Calculated properties

Q: What does r²SCAN+rVV10 give for monoclinic C4H10INO (P21/c)?
A: The mean electron mass is 0.94 m_e.

Task: estimate the r²SCAN+rVV10 result for monoclinic bismuth pentafluoride (BiF5) (C2/c).
Answer: mean electron mass 0.99 m_e

Task: estimate the r²SCAN result for tetragonal HgP2 (P43212).
Answer: mean electron mass 0.25 m_e

Q: What does r²SCAN+rVV10 give for rhombohedral Tl3Dy3HfS8 (R-3m)?
A: The mean electron mass is 0.61 m_e.

Q: What does HSE06+SOC give for tetradymite-type Bi2Te2Se (R-3m)?
A: The mean electron mass is 0.15 m_e.

Q: What does r²SCAN+rVV10 give for monoclinic K5BaNbP4 (Cc)?
A: The mean electron mass is 3.00 m_e.

Task: estimate the r²SCAN result for tetragonal SrThNb2O8 (I-4).
Answer: mean electron mass 4.30 m_e

Q: What does r²SCAN+rVV10 give for monoclinic Ca3Cu2Br8 (C2/m)?
A: The mean electron mass is 0.56 m_e.